Computed values

Y4Ag3Ga (R-3m), neutral Ag_Y (next to 5 Ag and 3 Ga), 32-site supercell, all Δμ = 0 relative to the elemental phases by GGA-PBEsol -> formation enthalpy 1.06 eV